First-principles data

Crystal	Symmetry	System	Functional	Frequency below which heat is carried in 100 nm grains (50%) [cm-1]	Frequency below which heat is carried in 100 nm grains (90%) [cm-1]
Li₁₆Nb₂ON₈	R-3	T = 300 K	r2SCAN	105	239
Co3S4	Fd-3m	at 600 K	r2SCAN	102	235